Computed values

ordered Hf0.5Zr0.5S2 [P2/m] (under biaxial strain of +1% in the (100) plane) was studied in PBE0@PBE, where its calculated bandgap equals 2.35 eV.

Within GGA-PBEsol, Hf3NbAlSi3 [Pm] is found to have a density of states within about 0.2 eV of the Fermi energy of 0.250 states/eV per atom.

Within GGA-PBE, LiIrAl2 [Fm-3m] is found to have a density of states within about 0.2 eV of the Fermi energy of 0.390 states/eV per atom and an average electron speed at the Fermi level of 7.774 10⁵ m/s.

InGa2Al3As6 (indium gallium aluminum arsenide) [P31m] was studied in r2SCAN+D3(BJ), where its polycrystalline shear modulus in the Voigt-Reuss-Hill approximation equals 41.96 GPa, its Young's modulus (Voigt–Reuss–Hill average) equals 105.9 GPa, its second-order elastic constant C11 equals 135.9 GPa, its second-order elastic constant C12 equals 50.61 GPa and its second-order elastic constant C13 equals 33.80 GPa.

Si5Ge4Sn [R3m] (-1.6% biaxial strain in the (0001) plane) was studied in rev-vdW-DF2, where its calculated bandgap equals 0.00 eV.

ordered MoS0.5Te1.5 [P-3m1] (under biaxial strain of -2.25% in the (0001) plane) was studied in rev-vdW-DF2, where its volume equals 22.5 Å³/atom.

Within r2SCAN meta-GGA, SrCaTi2O6 [I-42m] is found to have a calculated bandgap of 2.66 eV.

Within GGA-PBE, MgSnO3 [R32] (remark: doubtful: it includes the strain energy of another functional's geometry) is found to have an E_f of -2.04 eV atom⁻¹.